DFT results

[HSE06 ΔSCF on r2SCAN+rVV10 geometries] β-Si3N4(0001) termination carrying 6.0 NH2 + 6.0 NH per nm², N atom (in BCl2H5HfN3; bonded to 2 H, B and Hf) of the adsorbed product of the step Hf-N-H* + BCl3 → Hf-N-BCl2* + HCl (earlier: HfCl4 binds at N-H and loses Cl as HCl, then NH3 replaces the grafted group's Cl with NH2, releasing HCl (three times)), coverage 0.67 per nm² (remark: its lab check passed, but had no case like this; the product may have lower forms): core-level N 1s binding energy (from the vacuum level of the adsorbate-free surface, calibrated to one measured line) = 402.48 eV, core-level N 1s binding-energy shift (relative to the substrate's own line) = 2.05 eV